Relaxed structures from a DFT study of Ti substituting for Al at the coincidence interface of Al-terminated θ-CuAl2(001) with Ti(0001)

They can include metastable forms and reference structures, such as a clean host or a free molecule. Learned potentials proposed many of the starting structures, and made any amorphous part.

A periodic cell (Al59Cu30Ti61, net moment 1.2 μB), relaxed in r2SCAN with the first 33 atoms held:
150
Lattice="6.0007 6.0007 0 -12.0015 6.0007 0 -1.7239 -0.3663 21.6312" pbc="T T T"
Cu -4.832 5.656 0.276
Al -7.832 8.625 0.277
Al -4.163 10.399 0.41
Al -1.536 2.36 0.466
Ti 0.922 6.165 18.392
Ti -7.492 8.605 18.368
Ti -3.84 4.972 18.502
Ti -0.301 1.353 18.566
Ti -6.139 2.636 18.611
Ti 3.599 5.186 18.623
Ti -8.747 3.722 18.656
Ti -0.957 4.064 18.813
Ti -9.323 6.45 18.86
Ti -4.796 7.582 18.874
Ti 1.766 3.114 19.14
Ti -6.548 5.341 19.232
Ti -2.065 6.854 19.246
Ti -3.009 1.9 19.301
Ti -5.499 10.45 19.293
Cu -2.578 4.207 20.701
Cu 0.561 7.338 20.675
Cu -8.02 9.751 20.707
Al -4.906 3.702 20.839
Cu -11.01 6.674 20.825
Al 1.985 5.353 20.946
Al -6.831 7.6 20.859
Al -1.377 0.163 21.082
Al -0.518 2.738 21.098
Al -9.131 5.097 21.092
Al -7.426 2.849 21.201
Al -4.099 6.186 21.247
Cu -3.94 8.69 21.194
Al -0.828 5.589 21.53
Cu -3.799 7.807 1.291
Cu -6.867 10.867 1.288
Cu -0.961 4.815 1.387
Cu -9.99 7.781 1.399
Cu 2.054 7.762 1.379
Cu -6.718 4.531 1.495
Al -7.86 6.702 2.398
Al -5.939 8.706 2.412
Al 0.079 2.767 2.634
Al -2.98 3.812 2.582
Al 3.062 3.813 2.587
Al 1.112 5.726 2.643
Al -1.914 6.793 2.559
Al 4.132 6.777 2.617
Al -2.814 9.752 2.609
Al -10.799 5.704 2.671
Al -4.879 5.792 2.729
Al 0.054 8.615 2.723
Cu -3.919 7.826 3.738
Cu -6.87 10.739 3.693
Cu -3.879 1.762 3.777
Cu -0.93 4.774 3.766
Cu -9.854 7.755 3.788
Cu -6.9 4.802 3.86
Al 0.031 0.808 4.934
Al -1.851 2.732 4.943
Al -2.983 5.738 4.906
Al 3.041 5.687 4.908
Al -4.856 3.823 4.997
Al 1.144 3.814 4.966
Al -8.947 5.714 4.999
Al 0.06 6.822 4.965
Al -5.968 6.86 5.035
Al -7.84 8.725 4.981
Al -1.855 8.706 4.996
Al -4.874 9.809 4.969
Cu -0.923 4.788 6.14
Cu -6.929 10.78 6.115
Cu -3.892 1.766 6.159
Cu -9.961 7.723 6.186
Cu -3.886 7.76 6.155
Cu -6.938 4.719 6.254
Al -1.834 0.779 7.183
Al -1.865 6.863 7.205
Al -0.001 2.773 7.278
Al -3.043 3.901 7.274
Al 1.233 5.623 7.263
Al -5.866 2.689 7.36
Al 3.152 3.692 7.36
Al -10.927 5.678 7.379
Al -4.97 5.84 7.379
Al -7.881 6.799 7.389
Ti -5.938 8.737 7.385
Al -2.949 9.75 7.447
Cu -1.026 4.966 8.529
Cu -3.697 1.662 8.551
Cu -10.063 7.748 8.632
Cu -6.847 4.612 8.726
Cu -3.83 7.773 8.704
Cu -6.907 10.812 8.684
Al -0.508 1.174 9.507
Al -1.468 8.169 9.568
Al 2.976 5.259 9.695
Al -3.513 5.588 9.69
Al -8.879 5.752 9.707
Al -7.912 8.673 9.724
Al -4.773 9.94 9.663
Al -2.219 3.253 9.807
Al 0.629 3.654 9.794
Al 0.595 6.438 9.773
Al -5.979 6.835 9.777
Al -4.993 3.227 9.976
Ti -3.27 1.285 11.447
Ti -1.435 5.516 11.354
Ti -10.357 7.644 11.383
Ti -7.059 4.302 11.505
Ti -3.246 8.103 11.539
Ti -6.708 11.599 11.612
Ti -7.827 6.932 11.909
Ti -5.975 8.858 11.857
Ti 1.24 4.987 11.988
Ti -0.85 2.548 12.074
Ti -3.494 3.946 12.103
Ti -9.816 4.829 12.142
Ti -0.03 7.635 12.125
Ti -4.897 6.134 12.327
Ti -8.504 9.598 12.314
Ti -2.104 6.987 13.915
Ti -5.624 3.421 14.045
Ti -0.99 4.524 14.011
Ti 3.759 5.699 13.982
Ti -9.472 6.837 14.046
Ti -3.161 2.243 14.125
Ti 1.444 3.31 14.105
Ti -4.536 8.113 14.141
Ti -5.765 10.56 14.087
Ti -8.362 3.615 14.206
Ti -6.875 5.766 14.151
Ti 1.149 6.08 14.419
Ti -0.108 1.185 14.456
Ti -7.234 8.355 14.498
Ti -3.599 4.91 14.697
Ti -0.307 7.561 16.035
Ti -8.691 9.929 16.12
Ti -9.859 5.036 16.224
Ti -1.464 2.755 16.349
Ti -5.117 6.343 16.371
Ti -3.029 0.6 16.503
Ti -6.693 4.166 16.571
Ti 0.718 4.227 16.619
Ti -1.749 5.424 16.635
Ti -7.746 6.601 16.633
Ti -10.244 7.71 16.605
Ti -5.429 8.989 16.636
Ti -4.167 3.012 16.694
Ti -12.518 5.412 16.669
Ti -2.928 7.887 16.676

A periodic cell (Al59Cu30Ti61, net moment 0.7 μB), relaxed in r2SCAN with the first 33 atoms held:
150
Lattice="6.0007 6.0007 0 -12.0015 6.0007 0 -1.7239 -0.3663 21.6312" pbc="T T T"
Cu -4.832 5.656 0.276
Al -7.832 8.625 0.277
Al -4.163 10.399 0.41
Al -1.536 2.36 0.466
Ti 0.922 6.165 18.392
Ti -7.492 8.605 18.368
Ti -3.84 4.972 18.502
Ti -0.301 1.353 18.566
Ti -6.139 2.636 18.611
Ti 3.599 5.186 18.623
Ti -8.747 3.722 18.656
Ti -0.957 4.064 18.813
Ti -9.323 6.45 18.86
Ti -4.796 7.582 18.874
Ti 1.766 3.114 19.14
Ti -6.548 5.341 19.232
Ti -2.065 6.854 19.246
Ti -3.009 1.9 19.301
Ti -5.499 10.45 19.293
Cu -2.578 4.207 20.701
Cu 0.561 7.338 20.675
Cu -8.02 9.751 20.707
Al -4.906 3.702 20.839
Cu -11.01 6.674 20.825
Al 1.985 5.353 20.946
Al -6.831 7.6 20.859
Al -1.377 0.163 21.082
Al -0.518 2.738 21.098
Al -9.131 5.097 21.092
Al -7.426 2.849 21.201
Al -4.099 6.186 21.247
Cu -3.94 8.69 21.194
Al -0.828 5.589 21.53
Cu -3.818 7.798 1.297
Cu -6.844 10.852 1.316
Cu -0.981 4.819 1.385
Cu 2.063 7.734 1.378
Cu -10.003 7.775 1.404
Cu -6.699 4.523 1.476
Al -7.877 6.678 2.382
Al -5.965 8.684 2.459
Al 0.064 2.759 2.645
Al -2.977 3.792 2.572
Al 3.063 3.818 2.586
Al 1.097 5.734 2.649
Al -1.931 6.803 2.577
Al 4.142 6.763 2.632
Al -2.786 9.718 2.576
Al -10.766 5.67 2.693
Al -4.868 5.787 2.707
Al 0.049 8.61 2.713
Cu -3.944 7.834 3.75
Cu -6.845 10.728 3.735
Cu -3.878 1.758 3.773
Cu -6.895 4.795 3.83
Cu -0.938 4.775 3.767
Cu -9.869 7.735 3.788
Al -1.849 2.729 4.948
Al 3.052 5.686 4.929
Al -3.011 5.769 4.913
Al 0.006 6.871 4.945
Al 0.061 0.805 4.972
Al -4.839 3.834 4.964
Al 1.13 3.849 4.96
Al -5.977 6.866 4.986
Al -7.862 8.736 4.955
Al -1.905 8.792 5.041
Al -4.816 9.845 5.021
Al -8.907 5.727 5.061
Cu -3.923 1.767 6.148
Cu -0.971 4.852 6.14
Cu -6.844 4.811 6.23
Cu -9.931 7.81 6.186
Cu -3.959 7.82 6.177
Cu -6.893 10.77 6.154
Al -1.825 0.805 7.2
Al 1.174 5.657 7.248
Al -1.943 6.948 7.209
Al -0.018 2.82 7.274
Al 3.137 3.762 7.334
Al -3.043 3.874 7.263
Al -4.911 5.849 7.338
Al -5.894 2.776 7.355
Al -10.831 5.744 7.421
Al -7.868 6.809 7.408
Al -5.914 8.785 7.432
Ti -2.829 9.791 7.565
Cu -3.735 1.668 8.527
Cu -1.1 5.045 8.531
Cu -10.011 7.867 8.636
Cu -3.916 7.784 8.726
Cu -6.897 10.821 8.657
Cu -6.715 4.724 8.786
Al -0.403 1.181 9.482
Al -1.473 8.199 9.584
Al 2.945 5.261 9.654
Al -3.565 5.574 9.687
Al -8.878 5.774 9.69
Al -4.783 9.96 9.697
Al -2.218 3.236 9.786
Al 0.569 3.702 9.79
Al 0.578 6.451 9.776
Al -7.912 8.732 9.799
Al -5.963 6.879 9.882
Al -4.979 3.204 10.013
Ti -1.468 5.539 11.333
Ti -3.267 1.273 11.436
Ti -10.344 7.709 11.392
Ti -7.068 4.306 11.494
Ti -3.291 8.113 11.499
Ti -6.739 11.56 11.536
Ti -7.839 6.947 11.909
Ti -5.982 8.897 11.91
Ti 1.235 4.993 11.981
Ti -0.853 2.515 12.056
Ti -3.469 3.926 12.113
Ti -0.035 7.637 12.121
Ti -9.81 4.856 12.166
Ti -4.869 6.119 12.374
Ti -8.511 9.604 12.381
Ti -2.109 6.997 13.896
Ti -5.617 3.432 14.034
Ti -0.993 4.526 13.994
Ti 3.778 5.72 13.991
Ti -3.159 2.24 14.12
Ti 1.432 3.319 14.118
Ti -9.457 6.86 14.065
Ti -5.763 10.583 14.092
Ti -8.347 3.624 14.202
Ti -6.877 5.777 14.153
Ti -4.526 8.132 14.152
Ti 1.158 6.075 14.418
Ti -0.093 1.195 14.465
Ti -7.218 8.363 14.533
Ti -3.587 4.909 14.698
Ti -0.305 7.567 16.022
Ti -8.695 9.939 16.115
Ti -9.854 5.043 16.216
Ti -1.464 2.757 16.351
Ti -5.113 6.351 16.363
Ti -3.029 0.605 16.507
Ti -6.684 4.168 16.568
Ti 0.716 4.231 16.623
Ti -1.745 5.429 16.636
Ti -7.74 6.599 16.644
Ti -10.239 7.716 16.62
Ti -5.417 8.997 16.649
Ti -4.164 3.013 16.694
Ti -12.515 5.415 16.674
Ti -2.921 7.891 16.676

A periodic cell (Al59Cu30Ti61, net moment 0.3 μB), relaxed in r2SCAN with the first 33 atoms held:
150
Lattice="6.0007 6.0007 0 -12.0015 6.0007 0 -1.7239 -0.3663 21.6312" pbc="T T T"
Cu -4.832 5.656 0.276
Al -7.832 8.625 0.277
Al -4.163 10.399 0.41
Al -1.536 2.36 0.466
Ti 0.922 6.165 18.392
Ti -7.492 8.605 18.368
Ti -3.84 4.972 18.502
Ti -0.301 1.353 18.566
Ti -6.139 2.636 18.611
Ti 3.599 5.186 18.623
Ti -8.747 3.722 18.656
Ti -0.957 4.064 18.813
Ti -9.323 6.45 18.86
Ti -4.796 7.582 18.874
Ti 1.766 3.114 19.14
Ti -6.548 5.341 19.232
Ti -2.065 6.854 19.246
Ti -3.009 1.9 19.301
Ti -5.499 10.45 19.293
Cu -2.578 4.207 20.701
Cu 0.561 7.338 20.675
Cu -8.02 9.751 20.707
Al -4.906 3.702 20.839
Cu -11.01 6.674 20.825
Al 1.985 5.353 20.946
Al -6.831 7.6 20.859
Al -1.377 0.163 21.082
Al -0.518 2.738 21.098
Al -9.131 5.097 21.092
Al -7.426 2.849 21.201
Al -4.099 6.186 21.247
Cu -3.94 8.69 21.194
Al -0.828 5.589 21.53
Cu -3.815 7.818 1.318
Cu -6.877 10.85 1.291
Cu -1.017 4.834 1.382
Cu -10.002 7.796 1.379
Cu 2.051 7.768 1.377
Cu -6.732 4.528 1.499
Al -7.886 6.693 2.394
Al 3.03 3.85 2.543
Al -5.967 8.693 2.456
Al 0.061 2.772 2.629
Al -2.99 3.806 2.601
Al -10.833 5.73 2.628
Al 1.072 5.761 2.63
Al -1.928 6.82 2.591
Al 4.137 6.77 2.627
Al -2.849 9.776 2.631
Al -4.896 5.802 2.727
Al 0.046 8.617 2.725
Cu -6.875 10.725 3.7
Cu -3.881 1.761 3.777
Cu -0.939 4.784 3.763
Cu -9.873 7.767 3.751
Cu -3.945 7.849 3.781
Cu -6.927 4.792 3.865
Al -1.8 2.687 4.923
Al 1.149 3.841 4.934
Al -2.995 5.747 4.928
Al 3.061 5.668 4.907
Al -7.869 8.734 4.918
Al 0.112 0.751 4.983
Al -4.832 3.807 4.988
Al -8.948 5.751 5.047
Al 0.056 6.835 4.977
Al -5.98 6.86 5.022
Al -1.86 8.734 5.026
Al -4.846 9.866 5.003
Cu -0.924 4.771 6.133
Cu -6.894 10.709 6.129
Cu -3.829 1.726 6.157
Cu -9.883 7.811 6.158
Cu -3.911 7.804 6.192
Cu -6.852 4.754 6.257
Al -1.743 0.718 7.172
Al -1.853 6.885 7.212
Al 0.082 2.752 7.266
Al 3.151 3.74 7.342
Al -3.004 3.853 7.262
Al 1.218 5.627 7.253
Al -4.897 5.824 7.349
Al -5.816 2.678 7.36
Al -7.875 6.81 7.396
Al -5.909 8.763 7.426
Ti -10.855 5.739 7.473
Al -2.854 9.806 7.499
Cu -3.607 1.614 8.549
Cu -1.022 4.969 8.512
Cu -6.732 4.665 8.742
Cu -3.834 7.782 8.684
Cu -9.958 7.856 8.659
Cu -6.893 10.747 8.693
Al -0.452 1.173 9.503
Al -1.45 8.231 9.552
Al 2.977 5.231 9.691
Al -3.514 5.577 9.676
Al -8.886 5.74 9.675
Al -4.763 9.907 9.704
Al -2.184 3.25 9.805
Al 0.621 3.683 9.805
Al 0.615 6.447 9.757
Al -5.933 6.848 9.842
Al -7.888 8.708 9.819
Al -4.936 3.199 9.97
Ti -1.419 5.532 11.321
Ti -3.221 1.264 11.43
Ti -10.322 7.663 11.361
Ti -7.027 4.294 11.494
Ti -3.238 8.059 11.5
Ti -6.677 11.514 11.544
Ti -7.83 6.907 11.89
Ti -5.945 8.816 11.919
Ti 1.254 4.997 11.992
Ti -0.813 2.526 12.065
Ti -3.453 3.942 12.104
Ti -0.018 7.648 12.112
Ti -9.806 4.825 12.173
Ti -4.874 6.114 12.377
Ti -8.489 9.584 12.391
Ti -2.09 6.982 13.903
Ti -5.607 3.422 14.046
Ti -0.989 4.522 14.002
Ti 3.785 5.713 13.978
Ti -9.456 6.855 14.05
Ti -3.148 2.237 14.113
Ti 1.433 3.314 14.12
Ti -5.757 10.559 14.097
Ti -8.341 3.614 14.191
Ti -6.872 5.768 14.157
Ti -4.507 8.114 14.173
Ti 1.164 6.077 14.419
Ti -0.088 1.179 14.458
Ti -7.206 8.347 14.53
Ti -3.584 4.899 14.708
Ti -0.299 7.56 16.029
Ti -8.686 9.934 16.107
Ti -9.846 5.037 16.207
Ti -1.457 2.752 16.346
Ti -5.111 6.343 16.368
Ti -3.022 0.598 16.503
Ti -6.682 4.162 16.569
Ti 0.723 4.228 16.625
Ti -1.741 5.425 16.638
Ti -7.737 6.596 16.644
Ti -10.234 7.712 16.617
Ti -4.158 3.006 16.697
Ti -12.51 5.411 16.674
Ti -2.917 7.89 16.681
Ti -5.414 8.992 16.653

A periodic cell (Al59Cu30Ti61, net moment 0.7 μB), relaxed in r2SCAN with the first 33 atoms held:
150
Lattice="6.0007 6.0007 0 -12.0015 6.0007 0 -1.7239 -0.3663 21.6312" pbc="T T T"
Cu -4.832 5.656 0.276
Al -7.832 8.625 0.277
Al -4.163 10.399 0.41
Al -1.536 2.36 0.466
Ti 0.922 6.165 18.392
Ti -7.492 8.605 18.368
Ti -3.84 4.972 18.502
Ti -0.301 1.353 18.566
Ti -6.139 2.636 18.611
Ti 3.599 5.186 18.623
Ti -8.747 3.722 18.656
Ti -0.957 4.064 18.813
Ti -9.323 6.45 18.86
Ti -4.796 7.582 18.874
Ti 1.766 3.114 19.14
Ti -6.548 5.341 19.232
Ti -2.065 6.854 19.246
Ti -3.009 1.9 19.301
Ti -5.499 10.45 19.293
Cu -2.578 4.207 20.701
Cu 0.561 7.338 20.675
Cu -8.02 9.751 20.707
Al -4.906 3.702 20.839
Cu -11.01 6.674 20.825
Al 1.985 5.353 20.946
Al -6.831 7.6 20.859
Al -1.377 0.163 21.082
Al -0.518 2.738 21.098
Al -9.131 5.097 21.092
Al -7.426 2.849 21.201
Al -4.099 6.186 21.247
Cu -3.94 8.69 21.194
Al -0.828 5.589 21.53
Cu -3.826 7.808 1.304
Cu -6.883 10.858 1.311
Cu -1.047 4.858 1.366
Cu 2.093 7.692 1.391
Cu -10.01 7.754 1.383
Cu -6.73 4.508 1.487
Al -7.878 6.677 2.39
Al -5.975 8.684 2.45
Al 0.093 2.83 2.581
Al -2.985 3.775 2.596
Al 3.023 3.805 2.58
Al 1.085 5.712 2.646
Al -1.939 6.834 2.582
Al -2.84 9.741 2.609
Al -1.823 0.798 2.672
Al -10.834 5.688 2.679
Al -4.877 5.748 2.72
Al 0.084 8.606 2.706
Cu -0.963 4.797 3.741
Cu -6.891 10.725 3.732
Cu -3.872 1.733 3.796
Cu -6.917 4.759 3.846
Cu -9.9 7.718 3.759
Cu -3.966 7.817 3.762
Al -1.844 2.735 4.941
Al 2.986 5.589 4.909
Al -3.038 5.763 4.913
Al -7.904 8.66 4.928
Al -0.008 0.807 4.992
Al -4.845 3.781 4.994
Al 1.047 3.754 4.999
Al -8.937 5.704 4.993
Al -5.99 6.819 4.998
Al 0.012 6.841 4.952
Al -1.908 8.729 5.006
Al -4.893 9.818 4.984
Cu -1.019 4.859 6.114
Cu -6.955 10.624 6.145
Cu -3.895 1.673 6.17
Cu -6.885 4.716 6.241
Cu -9.95 7.689 6.165
Cu -3.972 7.83 6.195
Al -1.904 0.544 7.249
Al -1.946 6.913 7.201
Ti -0.18 2.674 7.288
Al -3.02 3.85 7.272
Al 1.12 5.557 7.274
Al -5.852 2.653 7.357
Al 3.035 3.651 7.364
Al -11.02 5.752 7.401
Al -4.928 5.811 7.359
Al -7.88 6.759 7.364
Al -5.979 8.683 7.428
Al -2.928 9.831 7.462
Cu -3.671 1.618 8.559
Cu -1.07 5.053 8.551
Cu -10.032 7.71 8.621
Cu -6.79 4.6 8.704
Cu -3.917 7.845 8.709
Cu -6.916 10.634 8.71
Al -0.489 1.107 9.513
Al -1.461 8.15 9.562
Al 0.654 3.654 9.718
Al 3.014 5.247 9.736
Al -3.446 5.632 9.654
Al -8.78 5.767 9.723
Al -4.732 10.039 9.667
Al -2.133 3.224 9.768
Al 0.621 6.434 9.8
Al -5.98 6.743 9.835
Al -8.001 8.595 9.779
Al -4.952 3.227 9.949
Ti -1.431 5.548 11.376
Ti -10.332 7.638 11.4
Ti -3.236 1.269 11.468
Ti -7.027 4.28 11.509
Ti -3.256 8.127 11.513
Ti -6.673 11.606 11.641
Ti -5.957 8.877 11.792
Ti -7.77 6.94 11.945
Ti 1.227 4.938 11.964
Ti -0.815 2.542 12.096
Ti -3.448 3.926 12.08
Ti 0.004 7.641 12.138
Ti -9.779 4.842 12.162
Ti -4.852 6.109 12.343
Ti -8.488 9.61 12.353
Ti -2.091 7.01 13.912
Ti -5.594 3.428 14.045
Ti -0.967 4.538 14.018
Ti 3.79 5.709 14.003
Ti -3.135 2.251 14.131
Ti 1.459 3.313 14.124
Ti -9.447 6.844 14.062
Ti -4.525 8.121 14.123
Ti -5.745 10.551 14.091
Ti -8.342 3.621 14.222
Ti -6.853 5.757 14.172
Ti 1.181 6.08 14.394
Ti -0.08 1.179 14.467
Ti -7.21 8.348 14.506
Ti -3.565 4.911 14.689
Ti -0.287 7.56 16.021
Ti -8.677 9.928 16.119
Ti -9.848 5.04 16.227
Ti -1.449 2.757 16.344
Ti -5.096 6.347 16.357
Ti -3.023 0.603 16.51
Ti -6.674 4.164 16.58
Ti 0.728 4.235 16.621
Ti -1.736 5.429 16.64
Ti -7.73 6.596 16.646
Ti -10.232 7.713 16.616
Ti -5.415 8.988 16.632
Ti -4.152 3.018 16.692
Ti -12.509 5.41 16.675
Ti -2.912 7.889 16.676

A periodic cell (Al59Cu30Ti61, net moment 2.8 μB), relaxed in r2SCAN with the first 33 atoms held:
150
Lattice="6.0007 6.0007 0 -12.0015 6.0007 0 -1.7239 -0.3663 21.6312" pbc="T T T"
Cu -4.832 5.656 0.276
Al -7.832 8.625 0.277
Al -4.163 10.399 0.41
Al -1.536 2.36 0.466
Ti 0.922 6.165 18.392
Ti -7.492 8.605 18.368
Ti -3.84 4.972 18.502
Ti -0.301 1.353 18.566
Ti -6.139 2.636 18.611
Ti 3.599 5.186 18.623
Ti -8.747 3.722 18.656
Ti -0.957 4.064 18.813
Ti -9.323 6.45 18.86
Ti -4.796 7.582 18.874
Ti 1.766 3.114 19.14
Ti -6.548 5.341 19.232
Ti -2.065 6.854 19.246
Ti -3.009 1.9 19.301
Ti -5.499 10.45 19.293
Cu -2.578 4.207 20.701
Cu 0.561 7.338 20.675
Cu -8.02 9.751 20.707
Al -4.906 3.702 20.839
Cu -11.01 6.674 20.825
Al 1.985 5.353 20.946
Al -6.831 7.6 20.859
Al -1.377 0.163 21.082
Al -0.518 2.738 21.098
Al -9.131 5.097 21.092
Al -7.426 2.849 21.201
Al -4.099 6.186 21.247
Cu -3.94 8.69 21.194
Al -0.828 5.589 21.53
Cu -3.805 7.792 1.314
Cu -6.853 10.835 1.302
Cu -0.995 4.831 1.389
Cu 2.109 7.676 1.369
Cu -10.005 7.776 1.393
Cu -6.738 4.509 1.482
Al -7.878 6.675 2.378
Al -5.954 8.666 2.45
Al 0.068 2.778 2.63
Al -2.979 3.776 2.582
Al 3.045 3.816 2.576
Al 1.1 5.714 2.649
Al 4.178 6.749 2.622
Al -1.921 6.805 2.612
Al -2.832 9.722 2.628
Al -10.804 5.682 2.666
Al -4.879 5.748 2.729
Al 0.103 8.599 2.653
Cu -3.852 1.729 3.748
Cu -6.863 10.698 3.72
Cu -6.925 4.756 3.835
Cu -0.939 4.779 3.776
Cu -9.889 7.735 3.772
Cu -3.935 7.803 3.776
Al -1.825 2.684 4.923
Al 3.083 5.637 4.906
Al -3.054 5.696 4.92
Al -7.886 8.717 4.945
Al 0.063 0.758 4.953
Al -4.879 3.742 4.999
Al 1.118 3.828 4.964
Al -8.948 5.731 4.994
Al -6.033 6.82 4.991
Al 0.061 6.827 4.967
Al -4.851 9.792 4.983
Al -1.87 8.677 5.054
Cu -3.812 1.667 6.12
Cu -1.005 4.772 6.145
Cu -6.961 4.743 6.227
Cu -4.03 7.743 6.186
Cu -9.954 7.777 6.174
Cu -6.851 10.702 6.159
Al -1.781 0.704 7.184
Al -2.05 6.822 7.249
Ti -5.929 2.554 7.334
Al -0.028 2.781 7.273
Al 3.132 3.737 7.345
Al -3.094 3.793 7.28
Al 1.183 5.647 7.256
Al -10.833 5.705 7.405
Al -4.992 5.726 7.381
Al -7.913 6.806 7.367
Al -5.989 8.703 7.427
Al -2.865 9.666 7.485
Cu -1.074 4.991 8.533
Cu -3.616 1.62 8.559
Cu -10.054 7.819 8.615
Cu -6.884 4.646 8.707
Cu -4.004 7.768 8.713
Cu -6.835 10.747 8.69
Al -0.487 1.183 9.498
Al -1.52 8.183 9.56
Al 3.013 5.299 9.662
Al -3.462 5.652 9.718
Al -8.874 5.835 9.712
Al 0.575 6.516 9.731
Al -4.687 9.957 9.671
Al -2.209 3.266 9.824
Al 0.624 3.7 9.768
Al -6.03 6.73 9.846
Al -7.963 8.676 9.771
Al -4.981 3.273 9.888
Ti -1.411 5.521 11.382
Ti -10.355 7.696 11.396
Ti -3.232 1.288 11.455
Ti -7.065 4.312 11.507
Ti -3.226 8.105 11.565
Ti -6.66 11.588 11.588
Ti -5.948 8.858 11.815
Ti -7.822 6.977 11.929
Ti 1.248 5.032 11.957
Ti -0.844 2.572 12.076
Ti -3.521 3.943 12.076
Ti -0.026 7.676 12.141
Ti -9.798 4.86 12.159
Ti -8.492 9.643 12.337
Ti -4.891 6.122 12.365
Ti -2.094 6.995 13.935
Ti -0.977 4.537 14.027
Ti 3.785 5.728 13.981
Ti -3.159 2.255 14.124
Ti 1.451 3.327 14.102
Ti -5.623 3.432 14.063
Ti -9.462 6.857 14.062
Ti -4.537 8.117 14.147
Ti -5.756 10.56 14.08
Ti -8.363 3.615 14.204
Ti -6.883 5.765 14.165
Ti -0.088 1.192 14.44
Ti 1.168 6.089 14.399
Ti -7.223 8.358 14.497
Ti -3.583 4.907 14.69
Ti -0.292 7.557 16.037
Ti -8.682 9.938 16.107
Ti -9.854 5.042 16.218
Ti -1.453 2.757 16.338
Ti -5.11 6.346 16.363
Ti -3.024 0.605 16.506
Ti -6.689 4.166 16.578
Ti 0.726 4.236 16.62
Ti -1.744 5.427 16.639
Ti -7.74 6.603 16.643
Ti -10.238 7.718 16.609
Ti -5.426 8.995 16.638
Ti -4.158 3.016 16.695
Ti -12.512 5.421 16.666
Ti -2.922 7.891 16.679

A periodic cell (Al59Cu30Ti61, net moment 0.4 μB), relaxed in r2SCAN with the first 33 atoms held:
150
Lattice="6.0007 6.0007 0 -12.0015 6.0007 0 -1.7239 -0.3663 21.6312" pbc="T T T"
Cu -4.832 5.656 0.276
Al -7.832 8.625 0.277
Al -4.163 10.399 0.41
Al -1.536 2.36 0.466
Ti 0.922 6.165 18.392
Ti -7.492 8.605 18.368
Ti -3.84 4.972 18.502
Ti -0.301 1.353 18.566
Ti -6.139 2.636 18.611
Ti 3.599 5.186 18.623
Ti -8.747 3.722 18.656
Ti -0.957 4.064 18.813
Ti -9.323 6.45 18.86
Ti -4.796 7.582 18.874
Ti 1.766 3.114 19.14
Ti -6.548 5.341 19.232
Ti -2.065 6.854 19.246
Ti -3.009 1.9 19.301
Ti -5.499 10.45 19.293
Cu -2.578 4.207 20.701
Cu 0.561 7.338 20.675
Cu -8.02 9.751 20.707
Al -4.906 3.702 20.839
Cu -11.01 6.674 20.825
Al 1.985 5.353 20.946
Al -6.831 7.6 20.859
Al -1.377 0.163 21.082
Al -0.518 2.738 21.098
Al -9.131 5.097 21.092
Al -7.426 2.849 21.201
Al -4.099 6.186 21.247
Cu -3.94 8.69 21.194
Al -0.828 5.589 21.53
Cu -3.817 7.799 1.302
Cu -6.875 10.848 1.299
Cu -0.989 4.815 1.387
Cu 2.047 7.748 1.38
Cu -10.02 7.775 1.384
Cu -6.721 4.508 1.476
Al -7.888 6.677 2.366
Al -5.971 8.679 2.447
Al 0.047 2.761 2.64
Al -2.983 3.79 2.582
Al 3.023 3.828 2.566
Al 1.082 5.735 2.644
Al -1.939 6.787 2.583
Al 4.112 6.757 2.626
Al -2.83 9.733 2.601
Al -10.824 5.691 2.661
Al -4.885 5.767 2.72
Al 0.037 8.596 2.712
Cu -6.892 10.721 3.714
Cu -3.896 1.754 3.782
Cu -6.922 4.781 3.826
Cu -0.952 4.77 3.774
Cu -9.891 7.747 3.755
Cu -3.951 7.813 3.753
Al 0.041 0.786 4.949
Al -3.009 5.753 4.947
Al -7.876 8.735 4.942
Al -1.853 2.708 4.95
Al -4.867 3.818 4.982
Al 1.128 3.832 4.958
Al -8.944 5.735 4.982
Al 3.049 5.684 4.95
Al 0.021 6.833 4.972
Al -5.985 6.862 4.998
Al -1.886 8.727 5.004
Al -4.884 9.81 4.954
Cu -0.963 4.795 6.145
Cu -3.904 1.75 6.156
Cu -6.892 4.782 6.216
Cu -9.923 7.789 6.153
Cu -3.934 7.8 6.179
Cu -6.906 10.753 6.155
Al -1.848 0.753 7.291
Al -0.011 2.747 7.271
Al -3.059 3.863 7.283
Al 1.168 5.634 7.265
Al -10.87 5.723 7.266
Al -7.801 6.896 7.318
Al -1.91 6.872 7.295
Al -2.942 9.839 7.3
Al -5.906 2.721 7.359
Al 3.141 3.75 7.362
Al -4.934 5.845 7.375
Al -5.851 8.846 7.516
Cu -3.794 1.69 8.538
Cu -1.051 4.909 8.535
Cu -9.94 7.745 8.589
Cu -6.909 4.746 8.675
Cu -3.87 7.866 8.716
Cu -6.838 10.783 8.743
Al -0.179 1.074 9.482
Al 2.96 5.386 9.613
Al -1.577 8.444 9.558
Ti -4.318 10.364 9.62
Al 0.699 3.657 9.738
Al -3.417 5.628 9.657
Al 0.476 6.5 9.734
Al -2.174 3.132 9.764
Al -8.523 6.19 9.889
Al -5.893 6.884 9.851
Al -7.975 8.815 9.851
Al -5.037 3.342 9.96
Ti -3.399 1.343 11.424
Ti -1.377 5.433 11.372
Ti -10.266 7.739 11.447
Ti -7.103 4.458 11.521
Ti -5.761 9.201 11.528
Ti -3.226 8.081 11.579
Ti -6.833 11.716 11.628
Ti 1.348 4.959 11.921
Ti -0.846 2.514 12.083
Ti -3.468 3.942 12.07
Ti -7.427 7.255 12.071
Ti -0.14 7.666 12.106
Ti -9.718 4.961 12.23
Ti -4.875 6.1 12.38
Ti -8.369 9.667 12.467
Ti -2.146 6.959 13.948
Ti -5.623 3.402 14.019
Ti -0.981 4.507 14.023
Ti 3.796 5.778 14.05
Ti -3.16 2.245 14.106
Ti 1.486 3.353 14.114
Ti -9.343 6.918 14.078
Ti -4.59 8.15 14.084
Ti -5.769 10.61 14.077
Ti -6.873 5.722 14.212
Ti -8.376 3.564 14.262
Ti 1.141 6.092 14.349
Ti -0.007 1.219 14.475
Ti -7.174 8.363 14.641
Ti -3.598 4.882 14.695
Ti -0.303 7.55 16.015
Ti -8.679 9.955 16.14
Ti -9.851 5.079 16.199
Ti -1.458 2.744 16.34
Ti -5.092 6.368 16.348
Ti -3.043 0.611 16.518
Ti -6.665 4.155 16.574
Ti 0.718 4.244 16.607
Ti -1.746 5.416 16.637
Ti -10.209 7.737 16.631
Ti -5.383 9.019 16.647
Ti -4.16 3.009 16.688
Ti -12.512 5.431 16.676
Ti -7.721 6.578 16.689
Ti -2.91 7.876 16.685
